Crystal; System; Theory; Remark; O 1s binding energy shift in the initial-state approximation, relative to the O mean in the pristine film [eV]; Initial-state ΔBE(O 1s) vs. the same atom without the defect [eV]
amorphous InGaZnO4; "O atom (bonded to 1 In, 1 Ga and 2 Zn; 3.22 Å from the defect) at an O vacancy holding one H (charge +1; as H on metal; the missing O was bonded to 1 In, 1 Ga and 1 Zn; nearest metals Ga at 1.7 Å, Zn at 2.1 Å, In at 2.3 Å, Zn at 2.8 Å and Zn at 3.0 Å)"; r2SCAN; "not checked against measurements; a learned potential made the glass; without the cell's charged background, about 0.2 eV higher per unit of positive charge; with the core hole its sign may differ"; 0.54; -0.04